First-principles data

1. Cu6Sr2As5 (I4/mmm, no. 139): DFT-r2SCAN calculated bandgap energy 0.0 eV
2. In2PbO5 (Cmcm, no. 63): DFT-HSE06 calculated bandgap energy 1.6 eV
3. MgBi3Ba4O12 (Im-3m, no. 229): DFT-HSE06 calculated bandgap energy 0.0 eV
4. HfSiTe4 (Cmc2_1, no. 36): DFT-HSE06 calculated bandgap energy 0.8 eV
5. Pt2Y2O7 (Fd-3m, no. 227): DFT-HSE06 calculated bandgap energy 3.2 eV
6. GaAuCd2Te2S2 (Cm, no. 8): DFT-HSE06 calculated bandgap energy 0.3 eV
7. NdIO5 (C2/c, no. 15), start: r²SCAN: GW (G0W0 from r2SCAN) (remark: 4f levels left out) calculated bandgap energy 3.8 eV
8. ZnSiN2 (Pmc2_1, no. 26): DFT-r2SCAN calculated bandgap energy 3.2 eV
9. Hf16TmBa15O48 (Cm, no. 8): r2SCAN0 (remark: 4f levels left out) calculated bandgap energy 0.0 eV
10. BiLaCaBaO6 (P4_2/nnm, no. 134): r2SCANh calculated bandgap energy 3.8 eV
11. SiAs2Te4 (R-3m): rev-vdW-DF2 calculated bandgap energy 0.0 eV
12. Ag3BiSe2S2 (C2): DFT-HSE06 calculated bandgap energy 0.2 eV
13. BiGa16As11P4 (I-42m, no. 121): r2SCANh calculated bandgap energy 1.4 eV
14. VTi7Zn8N16 (P1, no. 1): r2SCANh calculated bandgap energy 1.5 eV
15. wurtzite-derived CdGeN2: r2SCAN+rVV10 calculated bandgap energy 1.4 eV
16. Ruddlesden–Popper FeSr2O3F: r2SCAN+U calculated bandgap energy 2.8 eV